At the r2SCAN level, rhombohedral AgAlSiO4 (R3c, #161) shows a field gradient Vzz (Si) of -1.29 ×10²¹ V/m² and a field gradient's asymmetry (Si) of 0.29.